DFT results

## RbTi4GeO2Te2 [P4/mmm]
r2SCAN results
ρ_calc: 5.24 g/cc
energy relative to the most stable decomposition products: 51 meV/atom
cohesive energy E_c: 5.03 eV per atom
DOS at E_F: 0.38 per eV per atom

## Ni₆TaTi [I4/mmm], without spin polarization
r2SCAN results
ρ_calc: 10.29 g/cc
cohesive energy E_c: 5.46 eV per atom
DOS at E_F: 0.353 per eV per atom

## AlF₆KNaTl [F-43m]
r2SCAN results
ρ_calc: 4.90 g/cc
energy relative to the most stable decomposition products: 3 meV/atom
cohesive energy E_c: 4.51 eV per atom

## FeB₂ (iron diboride) [R-3m]
r2SCAN results
ρ_calc: 5.47 g/cc
energy relative to the most stable decomposition products: 78 meV/atom
cohesive energy E_c: 5.78 eV per atom
DOS at E_F: 0.32 per eV per atom